DFT results

KAuSe2 (P4/mbm)
functional: GGA-PBEsol
K_0: 24 GPa

Sr₃Al₂Sn₄ (C2/m)
functional: PET-OMat-S (machine-learned potential)
atomic volume: 30 Å3/atom

Ag₂Cu₂TiS₄ (I4̄2m)
functional: PET-OMat-S (machine-learned potential)
remark: without LO-TO splitting
highest phonon wavenumber at q = 0 (without LO–TO splitting): 401 cm-1

Ca₂Pd₆Ga (C2/m), uniaxially strained by +2% along [100], zero transverse strain
functional: GGA-PBEsol
D(E) averaged from about 0.2 eV below to about 0.2 eV above E_F: 0.373 states/eV per atom
E_strain: 3.549 meV atom⁻¹
uniaxial stress σ (positive in tension): 3.157 GPa